Computed values

We ran TM on CGePbSi8Sn (space group P1) and found that its theoretical electronic band gap is 0.00 eV. We ran BEEF-vdW on WGe (space group P213) and found that its mean density of states in a window of roughly ±0.2 eV centred on EF is 0.645 states/eV per atom. We ran PBEsol on full-Heusler AlAu2Sc and found that its average distance an electron travels between collisions at room temperature is 3.017 nm. When MgNiP (space group P-6m2) is calculated with SevenNet-0 (machine-learned potential), the mean atomic volume is 14.9 A^3/atom.